Calculated properties

- single Hf adatom at a close-packed step of fcc Co(100): transition-state theory on r2SCAN+rVV10 with RPBE's prefactor (remark: this method missed its lab check on barriers; the adatom is metastable, as it's lower once it enters or rearranges the surface; only a scale, as the barrier is under 3 kT) rate per path of hopping along the step's foot (400 °C) 6.5e+10 s⁻¹
- Ir monomer at an A step (square microfacet) on Ag(111): transition-state theory on r2SCAN+rVV10 (remark: this method missed its lab check on barriers; the adatom is metastable, as it's lower once it enters or rearranges the surface) rate per path of hopping along the step's foot (25 °C) 150 s⁻¹, rate per path of hopping along the step's foot (100 °C) 17000 s⁻¹, rate per path of hopping along the step's foot (250 °C) 3.9e+06 s⁻¹, rate per path of hopping along the step's foot (400 °C) 8e+07 s⁻¹
- Sb adatom at a close-packed Au(100) step: transition-state theory on r2SCAN+rVV10 (remark: this method missed its lab check on barriers) rate per path of hopping along the step's foot (25 °C) 50000 s⁻¹, rate per path of hopping along the step's foot (100 °C) 1.8e+06 s⁻¹, rate per path of hopping along the step's foot (250 °C) 1e+08 s⁻¹, rate per path of hopping along the step's foot (400 °C) 1e+09 s⁻¹
- Sb monomer at an A step (square microfacet) on Ru(0001): transition-state theory on r2SCAN+rVV10 with PBEsol's prefactor (remark: this method missed its lab check on barriers; the slab's magnetism may be an artefact) rate per path of hopping along the step's foot (25 °C) 140 s⁻¹, rate per path of hopping along the step's foot (100 °C) 17000 s⁻¹, rate per path of hopping along the step's foot (250 °C) 4e+06 s⁻¹, rate per path of hopping along the step's foot (400 °C) 8.3e+07 s⁻¹